First-principles data

At the r2SCAN+rVV10 level, a shorted capacitor of tetragonal (P4mm) KNbO3 (001) between SrO-ended SrMoO3(001) electrodes (17 cation planes thick, ending in NbO2, cubic perovskite SrMoO3 strained to fit the film, started as one domain, polarity named as it started, at the interface that the polarization points away from) (remark: not checked against measurements; the film split into two opposed domains, so its polarization and field are only means) shows an areal density of contacts from the film's Nb to the electrode's Sr of 25.4 per nm², a shortest length of contacts from the film's Nb to the electrode's Sr of 3.47 Å, a mean length of contacts from the film's Nb to the electrode's Sr of 3.47 Å, an areal density of contacts from the film's K to the electrode's Sr of 6.3 per nm², a shortest length of contacts from the film's K to the electrode's Sr of 4.04 Å and a mean length of contacts from the film's K to the electrode's Sr of 4.04 Å.